Task: estimate the HSE06 result for CsVCl3 in P63/mmc.
Answer: computed electronic band gap 4.36 eV

Task: estimate the r2SCAN result for La<sub>2</sub>SnO<sub>2</sub>S<sub>3</sub> in Pnma, no. 62.
Answer: total magnetic moment per atom 0.00 Bohr magnetons per atom